First-principles data

Q: What does r²SCAN give for Y3Rh2Ir (P4/mmm, tetragonal)?
A: The DOS at the Fermi level (SOC included) is 0.37 per eV per atom and the SOC-corrected cohesive energy is 5.72 eV atom⁻¹.

Task: estimate the r²SCAN result for Nb12Sn3Sb (Pmmm, orthorhombic).
Answer: DOS at the Fermi level (SOC included) 1.43 per eV per atom

Task: estimate the r²SCAN result for CaInSn (P21/c).
Answer: DOS at the Fermi level (SOC included) 0.20 per eV per atom

Task: estimate the r²SCAN result for Ti5PtSb2 (I4/mcm, tetragonal).
Answer: DOS at the Fermi level (SOC included) 0.79 per eV per atom

Q: What does r²SCAN give for ordered Hf0.5Ti0.5Mn (P4/mmm, tetragonal)?
A: The DOS at the Fermi level (SOC included) is 1.28 per eV per atom and the SOC-corrected cohesive energy is 4.32 eV atom⁻¹.

Q: What does r²SCAN give for HfMnP (Pnma, orthorhombic)?
A: The DOS at the Fermi level (SOC included) is 0.22 per eV per atom and the SOC-corrected cohesive energy is 5.26 eV atom⁻¹.

Q: What does r²SCAN+rVV10 give for LaSn2Sb (P4/mmm, tetragonal)?
A: The DOS at the Fermi level (SOC included) is 0.56 per eV per atom.

Task: estimate the r²SCAN result for ScIr2Si (Cmcm, orthorhombic).
Answer: DOS at the Fermi level (SOC included) 0.62 per eV per atom and SOC-corrected cohesive energy 6.28 eV atom⁻¹

Task: estimate the r²SCAN result for Rh6Ir2Zn (C2/m, monoclinic).
Answer: DOS at the Fermi level (SOC included) 1.16 per eV per atom and SOC-corrected cohesive energy 5.16 eV atom⁻¹

Task: estimate the r²SCAN result for MnPd8Sn2 (Immm).
Answer: DOS at the Fermi level (SOC included) 0.34 per eV per atom

Task: estimate the r²SCAN result for Pd3Au2Bi (Cmmm, orthorhombic).
Answer: DOS at the Fermi level (SOC included) 0.47 per eV per atom

Task: estimate the r²SCAN result for YPt2Ge2 (C2/m, monoclinic).
Answer: DOS at the Fermi level (SOC included) 0.35 per eV per atom